Calculated properties

orthorhombic La₂AlGe in Amm2 / DFT-r2SCAN / plasma energy 2.32 eV / root-mean-square Fermi velocity 3.74 ×10⁵ m/s / ρ0 × λ 37.0 ×10⁻¹⁶ Ω m² / lowest free-carrier plasma energy 1.69 eV / maximum plasma energy ħω_p 3.15 eV / ρλ along the most favorable axis 22.1 ×10⁻¹⁶ Ω m²
monoclinic Ca₅Si₂N₆ in C2/m, Ca self-interstitial / DFT-HSE06 (remark: further charges may be stable) / trap level Et − Ev (1+/0) 3.25 eV / trap depth Ec − Et (1+/0) 0.47 eV
PdCu₃(100) (Pm3̄m) deposited on ZnGa₂O₄(100) (Fd3̄m) / r2SCAN+rVV10 (remark: this method failed a lab check: work of separation) / work per unit area to separate the interface into two free surfaces 1.47 J/m^2
monoclinic AgGaTeSe in Cc / GW (G0W0@r2SCAN) / calculated E_gap 1.49 eV
orthorhombic YPtIn₄ in Cmcm / DFT-r2SCAN / EFG tensor eigenvalue Vzz for Pt 7.89 ×10²¹ V/m² / (Vxx − Vyy)/Vzz at the Pt site 0.10
Mg5Au in Cmmm / DFT-r2SCAN / EFG tensor eigenvalue Vzz for Au 6.03 ×10²¹ V/m² / (Vxx − Vyy)/Vzz at the Au site 0.18 / absolute value of eQV_zz/h at the gold nucleus 79.7 MHz / highest NQR transition frequency for Au 40.1 MHz
monoclinic BaSiS₃ in C2/c / r2SCAN+rVV10 and r2SCAN / electron polaron effective mass 4.4 m₀
orthorhombic NbNi₅Pt₂ in Pbam / r2SCAN + SOC / orbital moment μL of Pt for b-axis magnetisation 0.034 μ_B / Pt orbital magnetic moment (spin quantization axis along a) 0.029 μ_B
Li₃PO₄(101) (Pnma) deposited on AlInN₂(010) (Pmc2₁) [wurtzite (10-10)] / r2SCAN+rVV10 / work per unit area to separate the interface into two free surfaces 1.33 J/m^2 / interfacial dipole -1.23 eV
monoclinic Cr(BF₄)₂ in C2/c, at 300 K / r2SCAN+U / wavenumber below which vibrational modes carry 90% of the heat current 305 cm-1
hexagonal Y₃Mg₃IrCuAg in P6̄, 193Ir Mössbauer spectrum / DFT-r2SCAN / Mössbauer quadrupole splitting of iridium 4.55 mm/s / EFG tensor eigenvalue Vzz for Ir 29.5 ×10²¹ V/m² / (Vxx − Vyy)/Vzz at the Ir site 0.00
Na2OsCdH6 in P-3m1, 189Os Mössbauer spectrum / DFT-r2SCAN / nuclear quadrupole coupling constant of osmium 14.17 mm/s / EFG tensor eigenvalue Vzz for Os 19.9 ×10²¹ V/m² / (Vxx − Vyy)/Vzz at the Os site 0.00